Calculated properties

## Pd4S (P-421c)
RPBE results
remark: −3.84 eV and −3.95 eV on other faces
DFT-RPBE adsorption energy of atomic hydrogen minus that of OOH: -4.19 eV